DFT results

## Zn3MnS4 in P3m1
r2SCAN+U results
G: 29 GPa
Young's modulus E: 77 GPa

## Ba4Bi2O in I4mm
MPB, on r2SCAN with the gap of HSE06 results
shortest wavelength with anomalous dispersion in a waveguide: 1474 nm